{"formula": "(101) face of alpha-cristobalite (SiO₂) bearing 4.9 OCH₃ groups per square nanometer", "case": "C atom (in CH3; bonded to 3 H, and to C of the surface) of reacted InMe3 (split into C2H6In (on O) and C2H6 (with CH3 from the slab, with no bond to the surface)), coverage 0.61 per nm²", "xc": "r2SCAN+rVV10", "remark": "other products may be lower", "carbon–hydrogen bond length [Å]": 1.09, "carbon–carbon bond length to the surface [Å]": 1.52, "z − z(top heavy atom of the adsorbate-free surface) [Å]": 1.5}
{"formula": "clean W(110)", "case": "C atom (in C8H21N2Si; bonded to 3 H and C; one of 3 alike) of reacted SiH2(NEt2)2 (split into C8H21N2Si (on W) and H (on W)), coverage 0.67 per nm²", "xc": "r2SCAN+rVV10", "remark": "other products may be lower", "carbon–hydrogen bond length [Å]": 1.09, "carbon–carbon bond length [Å]": 1.52, "z − z(top heavy atom of the adsorbate-free surface) [Å]": 5.5}